{"compound": "Ca3Ni2", "space_group": "No. 148", "method": "DFT (r2SCAN)", "volume [Å³/atom]": 25}
{"compound": "Ti11B10", "space_group": "No. 65", "method": "DFT (r2SCAN)", "volume [Å³/atom]": 11}
{"compound": "Sr19In2Sn19O40", "space_group": "P1", "method": "HSE06+D3", "volume [Å³/atom]": 19}
{"compound": "TiPt5Ga", "space_group": "P4/mmm", "method": "DFT (r2SCAN)", "volume [Å³/atom]": 16}
{"compound": "K15Ga7Al8O28(NH2)F3", "space_group": "No. 1", "method": "hybrid DFT (HSE06)", "volume [Å³/atom]": 15}
{"compound": "KNbTe2", "space_group": "P-6m2", "method": "r²SCAN+rVV10", "volume [Å³/atom]": 28}
{"compound": "Ta4RePt2", "space_group": "P4/nmm", "method": "DFT (r2SCAN)", "volume [Å³/atom]": 17}
{"compound": "BeTe", "space_group": "P63mc", "method": "r²SCAN+rVV10", "volume [Å³/atom]": 22}
{"compound": "PaCu2Si2", "space_group": "No. 139", "method": "DFT (r2SCAN)", "volume [Å³/atom]": 16}
{"compound": "TlOCl", "space_group": "Pmmn", "method": "optB86b-vdW", "volume [Å³/atom]": 21}
{"compound": "In31NbSe32", "space_group": "No. 160", "method": "r²SCAN+rVV10", "volume [Å³/atom]": 29}
{"compound": "CsTa7Mo2N10", "space_group": "P-6m2", "method": "r²SCAN+rVV10", "volume [Å³/atom]": 11}